First-principles data

A15 Mo3Al, (001) biaxial strain, ε∥ = +2.4%, ε⊥ = 0 by LDA (VWN) -> DOS near EF (about ±0.2 eV) 0.486 states/eV per atom